DFT results

| formula | system | theory | remark | result |
|---|---|---|---|---|
| unsupported 6-cation-layer Hf0.5Zr0.5O2 (110) slab cleaved from the tetragonal P42/nmc phase | 2 peroxo-type O adatom(s) per 26 Å² surface cell on each side, layer-by-layer Hf/Zr ordering, indices of the 3.6 × 3.6 × 5.2 Å bulk cell | PBEsol on r2SCAN+rVV10 geometries | not checked against measurements; the bare film is only metastable; it may have no barrier to the lower form; only metastable | ΔE per O added as peroxide (from bare film + O2, ΔE < 0 favourable) -0.161 eV |
| slab model of the orthorhombic Pca21 ZrO2 (100) surface (free-standing, 4 cation layers) | polar axis [001], H2O-covered surfaces (2 H2O/26 Å² each) | HSE06 on r2SCAN+rVV10 geometries | the same calculation in r2SCAN+rVV10 missed its lab check; the bare film is only metastable | E_ads per H2O on the clean slab (negative if exothermic) -1.418 eV |